Calculations on the reaction MoO* → Mo* + O* on Si-terminated Mo5Si3(110) with rev-vdW-DF2 (remark: this method puts whole depositions too far uphill) yield a reaction energy (each species adsorbed separately) of 0.20 eV.

Calculations on MoCl3 adsorbed on Si-terminated hexagonal MoSi2(10-11) with detailed balance with unit sticking on optB88-vdW//rev-vdW-DF2 (remark: the same calculation in rev-vdW-DF2 missed its lab check on binding energies; the surface itself rearranges; some starts fell apart, so it may be short-lived) yield a log10 of the desorption rate constant in s⁻¹ (200 °C) of -20.4, a log10 of the desorption rate constant in s⁻¹ (300 °C) of -13.7 and a log10 of the desorption rate constant in s⁻¹ (400 °C) of -8.9.

With r2SCAN+rVV10//rev-vdW-DF2, we obtain for the reaction EtCpH* → (EtCp)* + H* on Si-terminated CoSi2(111) (EtCpH: 1-ethylcyclopentadiene) (remark: the same calculation in rev-vdW-DF2 missed its lab check) an activation barrier from the adsorbed reactant of 0.94 eV and an energy of the transition state relative to the gas-phase reactant of -0.54 eV.

Calculations on the gas-phase reaction GeH3Et → GeH2 + C2H6 with transition-state theory on ωB97M-V//PBE0-D3(BJ) (remark: not checked against measurements) yield a log10 of the high-pressure rate constant in s⁻¹ (200 °C) of -14.0, a log10 of the high-pressure rate constant in s⁻¹ (300 °C) of -9.1 and a log10 of the high-pressure rate constant in s⁻¹ (400 °C) of -5.7.